Calculated properties

Within r2SCAN+rVV10, a Hf atom (in a molecule with no bond to the surface; bonded to 4 O) of intact adsorbed Hf(OtBu)4 on (0001) face of beta-Si$_3$N$_4$ bearing 6.0 NH$_2$ and 6.0 NH species per square nanometre (0.67 nm⁻² coverage) is found to have a length of the shortest hafnium–oxygen bond of 1.91 Å, a largest bond length d(Hf–O) of 1.94 Å and a Δz above the uppermost heavy atom of the adsorbate-free surface of 3.8 Å. Within DD-PBE0 on HSE06 geometries, a Cr$_{\mathrm{Ga}}$ center in cubic GaAs (q = 0, S = 3/2, approximately C_3v symmetry) is found to have a total arsenic spin population of -0.48 electrons, a total chromium spin population of 3.39 electrons and a total gallium spin population of 0.09 electrons. The reaction PH2C(CH3)3(g) → PH2* + C(CH3)3* (dissociative adsorption; PH2 goes to the Si rest atom and C(CH3)3 to the Si adatom) at an adatom and the nearest rest atom (bare Si and bare Si) on bare Si(111)-(2×2) surface with adatoms (1.54 nm² supercell) was studied in RPBE//r2SCAN+rVV10 (remark: not checked against measurements; the surface has already gained unpaired spins), where its adsorption energy before reaction, E(adsorbed) − E(separated) equals -0.15 eV. Ga solute in Ta$_2$C (P$\bar{3}$m1, No. 164) (Δμ$_i$ ≤ 0 and vacancy E$_f$ ≥ 0 as the only bounds on the rich limits, no limits from other compounds) was studied in optB86b-vdW on r2SCAN geometries (remark: the same calculation in r2SCAN missed its lab check), where its activation energy for Ta-vacancy-mediated diffusion at equilibrium under Ta-rich conditions, referenced to the most stable site equals 8.22 eV and its activation energy for Ta-vacancy-mediated diffusion at equilibrium under C-rich conditions, referenced to the most stable site equals 7.22 eV. Within PBEsol on rescaled r2SCAN geometries, Ar at a vacancy trap on the N sublattice of MoN (Pnma, No. 62) (Ar neighbors: 6 Mo + 8 N, incl. vacancy formation energy, μ(Ar) from Ar(g), μ(N) from elemental N) (remark: not checked against measurements; the defect's cell may have distorted, which slightly raises its energy) is found to have a solution energy E$_{sol}$ excluding zero-point energy of 10.90 eV and a solution energy E$_{sol}$ with r²SCAN ZPE of 10.96 eV. Within harmonic transition-state theory on optB88-vdW//rev-vdW-DF2, the bond-breaking step that turns adsorbed SiHI$_3$ into adsorbed SiI$_3$ plus hydrogen adatom on Co/Si-terminated CoSi$_2$(110) (remark: the same calculation in rev-vdW-DF2 missed its lab check on barriers; it probably has a faster way to split; the saddle is mainly another motion than the bond's breaking) is found to have a log10(k$_f$/s⁻¹) at 200 °C of 10.3, a log10(k$_f$/s⁻¹) at 300 °C of 10.7, a log10(k$_f$/s⁻¹) at 400 °C of 11.0, a log10 of the reverse rate coefficient in s⁻¹ per surface site at 300 °C, for unit coverages of the reacting species of 1.9 and a log10 of the probability of reaction per surface impingement from the gas at 300 °C of 0.0. Within binary-encounter-Bethe (BEB) theory on G0W0 levels//ωB97X-D3(BJ), gaseous FeCpCl (name: chloro(cyclopentadienyl)iron) (remark: not checked against measurements) is found to have a maximum total electron-impact ionization cross section of 18.3 Å² and an energy of the electron-impact ionisation cross-section maximum of 78 eV. the gas-phase protolysis NiCl2 + CH3C(O)OH → Ni(CH3C(O)O)Cl + HCl was studied in ωB97X-D3(BJ), where its entropy of activation at 298 K and 1 bar relative to the separated reactants on the triplet path equals -149.1 J/(mol K) and its zero-point vibrational energy (ZPVE) contribution to the enthalpy of activation from the isolated reactants on the triplet surface equals -12.3 kJ/mol.